Compound  System  Functional  Remark  Initial-state O 1s binding-energy shift (relative to its element's mean in the defect-free film) [eV]  Initial-state O 1s binding-energy shift (relative to the same atom without the defect) [eV]
amorphous InGaZnO$_4$  O atom (bonded to 2 In and 2 Zn; 3.17 Å from the defect) at an O vacancy holding one H (charge +1; as H on metal; the missing O was bonded to 1 In and 2 Zn; nearest metals Zn at 2.0 Å, In at 2.1 Å, Zn at 2.3 Å, Ga at 2.8 Å and Ga at 3.0 Å)  r2SCAN  not checked against measurements; a learned potential made the glass; without the cell's charged background, about 0.2 eV higher per unit of positive charge; with the core hole its sign may differ  -0.29  0.00